r2SCAN run on Gd2OSe2 (space group No. 62) finished: vibrational contribution to the free energy at 50 K = 32 meV per atom, vibrational contribution to the free energy at 100 K = 28 meV per atom, vibrational contribution to the free energy at 200 K = 8 meV per atom, vibrational contribution to the free energy at 298 K = -23 meV per atom, vibrational contribution to the free energy at 600 K = -161 meV per atom, vibrational contribution to the free energy at 1000 K = -401 meV per atom
r2SCAN run on Ga4CaSrO8 (space group No. 44), at a temperature of 300 K finished: lattice thermal conductivity = 1.6 W m-1 K-1, lattice thermal conductivity without isotope scattering = 1.6 W m-1 K-1, lattice thermal conductivity at a grain size of 100 nm = 1.5 W m-1 K-1, lattice thermal diffusivity = 0.69 mm²/s, constant-volume heat capacity = 2.36 MJ/(m³ K), heat-capacity-weighted anharmonic linewidth-to-frequency ratio in percent = 5.5
r²SCAN+rVV10 and r²SCAN run on BaSr3Te4 (space group Pm-3m) finished: effective LO phonon energy ħω_LO = 19 meV
r2SCAN run on filled skutterudite Ru4ThP12, at a temperature of 300 K finished: cubic-to-harmonic force ratio in percent at classical thermal displacements = 12, percentage share of four-phonon interactions in the scattering of heat-conducting phonons = 6, tunnelling contribution as a percentage of thermal conductivity = 2
r2SCAN run on RbZnH2Se2O6Cl (space group No. 13) (remark: without LO-TO splitting) finished: top zone-centre optical mode = 3101 cm^-1
r2SCAN run on TmRbO2 (space group No. 166) finished: Rb RMS displacement per axis at 0 K = 0.046 Å, Tm RMS displacement per axis at 0 K = 0.029 Å, O RMS displacement per axis at 0 K = 0.056 Å
r²SCAN + spin-orbit coupling run on Sr2Ca3P4 (space group P21/c), holes (remark: The undoped crystal's own electrons and holes change the coefficient by 10 μV/K or more up to 10¹⁹ per cm³ at 900 K, and the second set's often at heavier doping and lower temperature too. Those values hang on the gap, and on giving electrons and holes the same relaxation time. r2SCAN usually makes a gap too narrow. HSE06 gives these bands a gap of 1.53 eV) finished: thermoelectric power at 600 K and a carrier density of 1e+18 cm⁻³ = 701 μV/K, thermoelectric power at 600 K and a carrier density of 1e+19 cm⁻³ = 504 μV/K, thermoelectric power at 600 K and a carrier density of 1e+20 cm⁻³ = 309 μV/K, thermoelectric power at 600 K and a carrier density of 1e+21 cm⁻³ = 128 μV/K
r2SCAN run on PtCa2O4 (space group No. 65), at a temperature of 600 K finished: κL ∥ a (within one 100 nm grain) = 4.5 W m-1 K-1, grain-interior phonon thermal conductivity parallel to b at 100 nm grain size = 4.0 W m-1 K-1, lattice thermal conductivity along the c axis within a single 100 nm grain = 14 W m-1 K-1